## Rh₂SrP₂ (space group P3₂21, #154), Fe at the Rh position (site 2 of 2), 1 out of 12
HSE06 results
theoretical largest E_g near the Fermi energy: 0.385 eV
theoretical ε(lowest unoccupied) − ε(highest occupied): 0.000 eV